low-cristobalite SiO2(101) (single-silanol coverage: 4.9 nm⁻²), band of the O-H stretch of weakly hydrogen-bonded OH bonded to Si (the higher in wavenumber of 2 such; 2 modes per cell) at the reacting site before the step O-HfCl3* + O → O-HfOCl2* + Cl (earlier: HfCl4 binds at O-H and loses Cl as HCl), cell area 1.6 nm²
functional: rev-vdW-DF2
average length of the stretching bonds: 0.974 angstrom